DFT results

crystal & system & method & remark & result \\
\hline
the reaction ScBr3* → ScBr2* + Br* on Al/Sc-terminated Al3Sc(111) precovered with 5.2 C2H5 per nm² & 1.16 nm² cell & harmonic transition-state theory on rev-vdW-DF2 & this method missed its lab check on clean surfaces' barriers; the layer rearranges into a higher form than its reference, and a lower one may exist; getting through the layer probably has a higher barrier; may be too fast, as any rise to the separated fragments isn't counted & base-10 logarithm of the forward reaction rate constant in s⁻¹ at 200 °C 2.8; base-10 logarithm of the forward reaction rate constant in s⁻¹ at 300 °C 4.4; base-10 logarithm of the forward reaction rate constant in s⁻¹ at 400 °C 5.6; decadic logarithm of the reactive sticking coefficient at 300 °C in the absence of blocking by the layer -1.7 \\
the reaction AlCpI* → AlI* + (Cp)* on Al-terminated D023-ZrAl3(110) & - & harmonic transition-state theory on optB88-vdW//rev-vdW-DF2 & the same calculation in rev-vdW-DF2 missed its lab check on barriers & base-10 logarithm of the forward reaction rate constant in s⁻¹ at 200 °C 9.2; base-10 logarithm of the forward reaction rate constant in s⁻¹ at 300 °C 9.7; base-10 logarithm of the forward reaction rate constant in s⁻¹ at 400 °C 10.1; common logarithm of the rate constant of the back reaction in s⁻¹ per site, at 300 °C and unit coverages 11.6 \\
loss of one F atom from adsorbed IrF6 to the Ir(111) surface, leaving IrF5* and F*, at a boron precoverage of 21.3 atoms per nm² & 1.03 nm² cell & harmonic transition-state theory on rev-vdW-DF2 & this method missed its lab check on clean surfaces' barriers; the surface itself rearranges; an adsorbed state may be short-lived; the search may have missed a lower arrangement of the layer; may be too fast, as any rise to the separated fragments isn't counted & base-10 logarithm of the forward reaction rate constant in s⁻¹ at 200 °C 12.0; base-10 logarithm of the forward reaction rate constant in s⁻¹ at 300 °C 12.1; base-10 logarithm of the forward reaction rate constant in s⁻¹ at 400 °C 12.2 \\
reaction Ru(EtCp)2* → Ru(EtCp)* + (EtCp)* on Ru(10-15) precovered with 1.2 (EtCp) per nm² & 1.69 nm² cell & harmonic transition-state theory on RPBE//rev-vdW-DF2 & an adsorbate's ring lies on the surface, and has nearly left its metal; an adsorbed state may be short-lived; the barrier may be far too high, as the path may not begin at the reactant's lowest pose; may be too fast, as any rise to the separated fragments isn't counted; the reactant is unbound in this method, so this means little & base-10 logarithm of the forward reaction rate constant in s⁻¹ at 200 °C 9.1; base-10 logarithm of the forward reaction rate constant in s⁻¹ at 300 °C 9.7; base-10 logarithm of the forward reaction rate constant in s⁻¹ at 400 °C 10.2 \\
formation of Mo(NH2)Cl4* and HCl* from Mo(HCl)(NH2)Cl4* on the Mo/N-terminated (001) facet of β-phase Mo2N & - & harmonic transition-state theory on optB88-vdW//rev-vdW-DF2 & the same calculation in rev-vdW-DF2 missed its lab check on barriers & base-10 logarithm of the forward reaction rate constant in s⁻¹ at 200 °C 12.3; base-10 logarithm of the forward reaction rate constant in s⁻¹ at 300 °C 12.4; base-10 logarithm of the forward reaction rate constant in s⁻¹ at 400 °C 12.5; common logarithm of the rate constant of the back reaction in s⁻¹ per site, at 300 °C and unit coverages -7.0 \\
loss of one Cl atom from adsorbed MoO2Cl2 to the Mo(110) surface, leaving MoO2Cl* and Cl*, at an aluminum precoverage of 14.3 atoms per nm² & 1.12 nm² cell & harmonic transition-state theory on rev-vdW-DF2 & this method missed its lab check on clean surfaces' barriers; it may split as it lands; may be too fast, as any rise to the separated fragments isn't counted & base-10 logarithm of the forward reaction rate constant in s⁻¹ at 200 °C 10.5; base-10 logarithm of the forward reaction rate constant in s⁻¹ at 300 °C 10.9; base-10 logarithm of the forward reaction rate constant in s⁻¹ at 400 °C 11.2 \\
SiClCH2CHCH2* → CH2CHCH2* + SiCl* on the Ni/Si-terminated NiSi(010) surface (b < a < c) & - & harmonic transition-state theory on rev-vdW-DF2 & this method missed its lab check on barriers & base-10 logarithm of the forward reaction rate constant in s⁻¹ at 200 °C 2.9; base-10 logarithm of the forward reaction rate constant in s⁻¹ at 300 °C 4.7; base-10 logarithm of the forward reaction rate constant in s⁻¹ at 400 °C 5.9; common logarithm of the rate constant of the back reaction in s⁻¹ per site, at 300 °C and unit coverages 4.0 \\
RhCl(PF3)2* → Rh(PF3)2* + Cl* on Rh(211) precovered with 7.9 CH3/nm² & 1.78 nm² cell & harmonic transition-state theory on optB88-vdW//rev-vdW-DF2 & the same calculation in rev-vdW-DF2 missed its lab check on clean surfaces' barriers; the layer rearranges into a higher form than its reference, and a lower one may exist; a pose with a barely broken bond is lower; an adsorbed state may be short-lived; the barrier may be too high, as the path starts above the reactants' lowest state; the saddle has no imaginary mode on a rigid slab; the search may have missed a lower arrangement of the layer; may be too fast, as any rise to the separated fragments isn't counted & base-10 logarithm of the forward reaction rate constant in s⁻¹ at 200 °C 6.7; base-10 logarithm of the forward reaction rate constant in s⁻¹ at 300 °C 7.7; base-10 logarithm of the forward reaction rate constant in s⁻¹ at 400 °C 8.4 \\
reaction Al(N(CH3)2)Cl* → Al(N(CH3)2)* + Cl* on Al/Cu-terminated θ-CuAl2(101) & - & harmonic transition-state theory on r2SCAN+rVV10//rev-vdW-DF2 & the same calculation in rev-vdW-DF2 missed its lab check on barriers & base-10 logarithm of the forward reaction rate constant in s⁻¹ at 200 °C 3.8; base-10 logarithm of the forward reaction rate constant in s⁻¹ at 300 °C 5.4; base-10 logarithm of the forward reaction rate constant in s⁻¹ at 400 °C 6.5; common logarithm of the rate constant of the back reaction in s⁻¹ per site, at 300 °C and unit coverages 6.3 \\
loss of one F atom from adsorbed CH3F to the Hf/N-terminated HfN(100) surface, leaving CH3* and F* & - & harmonic transition-state theory on RPBE//rev-vdW-DF2 & a structure isn't fully relaxed & base-10 logarithm of the forward reaction rate constant in s⁻¹ at 200 °C 10.8; base-10 logarithm of the forward reaction rate constant in s⁻¹ at 300 °C 11.3; base-10 logarithm of the forward reaction rate constant in s⁻¹ at 400 °C 11.6; common logarithm of the rate constant of the back reaction in s⁻¹ per site, at 300 °C and unit coverages -18.8; log10 of the fraction of gas-phase collisions with the surface that lead to reaction at 300 °C -4.0 \\
reaction C2* → 2 C* on Al/Co-terminated CoAl(110) precovered with 6.6 AlCl per nm² & 0.91 nm² cell & harmonic transition-state theory on RPBE//rev-vdW-DF2 & - & base-10 logarithm of the forward reaction rate constant in s⁻¹ at 200 °C -13.4; base-10 logarithm of the forward reaction rate constant in s⁻¹ at 300 °C -8.9; base-10 logarithm of the forward reaction rate constant in s⁻¹ at 400 °C -5.6; common logarithm of the rate constant of the back reaction in s⁻¹ per site, at 300 °C and unit coverages -7.6 \\
elementary step RuF5* → RuF4* + F* on the Al termination of RuAl(100) at 22.3 nm⁻² Ru precoverage & 1.07 nm² cell & harmonic transition-state theory on RPBE//rev-vdW-DF2 & the layer rearranges into a lower form than its reference; an adsorbed state may be short-lived; it may split as it lands; the layer has a lower arrangement that the search missed; counts from the reactant's rearranged layer; the layer is metastable; may be too fast, as any rise to the separated fragments isn't counted; further bonds break past the saddle & base-10 logarithm of the forward reaction rate constant in s⁻¹ at 200 °C -1.0; base-10 logarithm of the forward reaction rate constant in s⁻¹ at 300 °C 1.4; base-10 logarithm of the forward reaction rate constant in s⁻¹ at 400 °C 3.1 \\